{"compound": "SrZnSb2", "space_group": "I4/mmm", "system": "(100) surface, 10.9 Å film", "method": "r²SCAN", "specific surface energy [J/m^2]": 0.65}
{"compound": "MgTiPdIn", "space_group": "P4mm, #99", "system": "Co_Pd center, Co doping level: 25%", "method": "GGA-PBEsol", "D(E) averaged from about 0.4 eV below to about 0.4 eV above E_F [states/eV per atom]": 0.685}
{"compound": "MoVC2", "space_group": "P-3m1", "system": "(10-10) surface, 12.4 Å film", "method": "GGA-PBEsol", "D(E) averaged from about 0.2 eV below to about 0.2 eV above E_F [states/eV per atom]": 0.626}
{"compound": "(10-11)-oriented Ti4In3 surface", "space_group": "P63/m, #176", "system": "film 7.8 angstroms in thickness", "method": "DFT-LDA", "work function φ [eV]": 4.15}
{"compound": "(010)-oriented YMoN3 surface", "space_group": "P21/m, #11", "system": "film 7.3 angstroms in thickness", "method": "revTPSS", "VBM depth below vacuum [eV]": 4.17}
{"compound": "Ag2TcBr6", "space_group": "R-3", "method": "rVV10", "formation energy per atom [eV per atom]": -0.58}
{"compound": "La2SnO5", "space_group": "Pbam, #55", "system": "P_O center (next to 4 La), 1-in-20 replacement", "method": "vdW-DF-cx", "total magnetic moment per cell [Bohr magnetons]": 1, "largest local magnetic moment (spin contribution) [Bohr magnetons]": 0.499}
{"compound": "(11-20)-oriented CsScMnBr6 surface", "space_group": "P312, #149", "system": "film 13.6 angstroms in thickness", "method": "HSE", "specific surface energy [J/m^2]": 0.12}
{"compound": "Sr3Fe2SnO9", "space_group": "P-3, #147", "system": "neutral Sn_Fe center, 45-atom cell, μ_i = μ_i(pure element)", "method": "GGA-PBEsol", "E_f [eV]": -0.69}
{"compound": "Ti2VAu", "space_group": "P42/mmc, #131", "system": "Mn_Ti center, 1-in-16 replacement", "method": "HSE", "spin polarization around the Fermi energy [%]": 6.93, "largest local magnetic moment (spin contribution) [Bohr magnetons]": 3.762}
{"compound": "IrCu7", "space_group": "Fm-3m, #225", "system": "neutral Vac_Ir center, 32 atoms/cell", "method": "r²SCAN", "D(E) averaged from about 0.4 eV below to about 0.4 eV above E_F [states/eV per atom]": 0.456}
{"compound": "NbWS3Se", "space_group": "P3m1", "system": "neutral Se vacancy (site 1 of 2), 48-atom cell, from the pure elements", "method": "rVV10", "E_f [eV]": 2.92}
{"compound": "(110)-oriented Ga2GeS surface", "space_group": "I-42d, #122", "system": "film 7.9 angstroms in thickness", "method": "r²SCAN", "VBM depth below vacuum [eV]": 5.12}
{"compound": "La2YScO6", "space_group": "R3, #146", "method": "DFT-LDA", "volume per atom [Å3/atom]": 14.5}
{"compound": "TaNbMo2", "space_group": "P4/mmm, #123", "method": "HSEsol+SOC", "D(E) averaged from about 0.2 eV below to about 0.2 eV above E_F [states/eV per atom]": 0.505, "avg. Fermi velocity v_F [10⁵ m/s]": 8.462}
{"compound": "platinum disulphide", "space_group": "P63mc, #186", "method": "HSE06+D3(BJ)", "calculated band gap [eV]": 1.51, "observed": "PtS2 (P-3m1): band gap = 0.95 eV (layer-type structure)"}